formula, symmetry, system, theory, result, experiment
Cu2BaO3, C2/c, -, DFT-r2SCAN, D_calc 5.82 g cm⁻³; cohesion energy 4.53 eV per atom; DOS at E_F 0.058 per eV per atom, -
CaLiN, Pnma, -, DFT-r2SCAN, D_calc 2.39 g cm⁻³; energy above the lowest-energy combination of other phases -37 meV atom⁻¹; cohesion energy 3.59 eV per atom, -
BiOF, R-3m, -, DFT-PBE, D_calc 8.41 g cm⁻³; energy above the lowest-energy combination of other phases 8 meV atom⁻¹; cohesion energy 4.06 eV per atom, "BiOF (E0_1 type, P4/nmm): density 9.1 g/cm³"
orthorhombic perovskite CoNaF3, -, -, r²SCAN+U, D_calc 3.94 g cm⁻³; energy above the lowest-energy combination of other phases -10 meV atom⁻¹, -
Sn2CsBS6, P1, -, DFT-r2SCAN, D_calc 3.64 g cm⁻³; energy above the lowest-energy combination of other phases 16 meV atom⁻¹; cohesion energy 3.81 eV per atom, -
InCu4U, F-43m, -, DFT-PBE, D_calc 10.24 g cm⁻³; energy above the lowest-energy combination of other phases 91 meV atom⁻¹; cohesion energy 3.70 eV per atom; DOS at E_F 0.89 per eV per atom, -
CuInP2S6, Cc, -, DFT-PBE, D_calc 2.91 g cm⁻³; energy above the lowest-energy combination of other phases -2 meV atom⁻¹; cohesion energy 3.46 eV per atom, -
OsHfB2, Pnma, -, DFT-r2SCAN, D_calc 14.27 g cm⁻³; cohesion energy 7.43 eV per atom; DOS at E_F 0.209 per eV per atom, -
TiFeO3, P42/nmc, -, r²SCAN+U, D_calc 4.92 g cm⁻³; energy above the lowest-energy combination of other phases 86 meV atom⁻¹, "TiFeO3 (rhombohedral, R-3): density 4.72 g/cm³ (298 K)"
CP2O3NF3, P1, -, r²SCAN+D4, D_calc 2.11 g cm⁻³, -
SnNiMgCa6, Immm, -, DFT-r2SCAN, D_calc 2.64 g cm⁻³; energy above the lowest-energy combination of other phases 87 meV atom⁻¹; cohesion energy 2.67 eV per atom; DOS at E_F 0.59 per eV per atom, -
AuLuSrTe3, Cmcm, -, r²SCAN+rVV10, D_calc 7.92 g cm⁻³; energy above the lowest-energy combination of other phases 33 meV atom⁻¹; cohesion energy 4.29 eV per atom, -
CrVO4H, Pc, -, r²SCAN+U, D_calc 4.56 g cm⁻³; energy above the lowest-energy combination of other phases 21 meV atom⁻¹, -
BaF2, P-62m, -, DFT-PBE, D_calc 5.30 g cm⁻³; energy above the lowest-energy combination of other phases 49 meV atom⁻¹; cohesion energy 5.25 eV per atom, "BaF2 (fluorite, Fm-3m): cohesive energy 5.29 eV per atom; BaF2 (phase not stated): density 4.89 g/cm³ (cubic)"
CuSnF6, P-1, -, optB86b-vdW, D_calc 4.71 g cm⁻³; energy above the lowest-energy combination of other phases -36 meV atom⁻¹, -
OsNaGe4, I4/mcm, no spin, DFT-r2SCAN, D_calc 7.06 g cm⁻³; cohesion energy 4.10 eV per atom; DOS at E_F 0.36 per eV per atom, -